Calculated properties

We ran r2SCAN+U on a (10-1) slab of Co2B2O5 (cobalt pyroborate) (space group P-1) (top layer O, then CoB, from the bulk band edges) and found that its electron affinity is 2.7 eV.
When Nb2O2F3 (001) (space group C2/c) (top layer F, then O, from the bulk band edges) is calculated with HSE06, the electron affinity is 3.4 eV.
When γ-manganese tetraphosphide (110) (top layer half a layer of P, then P and P, from the bulk band edges) is calculated with HSE06, the electron affinity is 4.0 eV.
When NaAlP2S6 (110) (space group Fdd2) (top layer 2 S (out of 6 S), then 4 S (out of 6 S) and P, from the bulk band edges) is calculated with HSE06, the electron affinity is 3.6 eV.
When hexagonal gadolinia (01-11) (top layer O, then Gd, from the bulk band edges) is calculated with HSE06, the electron affinity is 0.7 eV. In experiments on Gd2O3 (Ia-3), the electron affinity is 2.5 eV.
When Gd2(C3H2O6)3·6H2O (0001) (space group R32) (top layer 3 H, then 3 H, 3 O and Gd, from the bulk band edges) is calculated with r2SCAN+rVV10, the electron affinity is 1.9 eV.
When Cd3SeS2 (100) (space group Fdd2) (top layer Cd3SeS2, then Cd3SeS2, from the bulk band edges) is calculated with r2SCAN+rVV10, the electron affinity is 4.9 eV.
We ran r2SCAN+rVV10 on a (001) slab of TlF (thallium(I) fluoride) (space group Pbcm) (top layer TlF, then TlF, from the bulk band edges) and found that its electron affinity is 2.9 eV.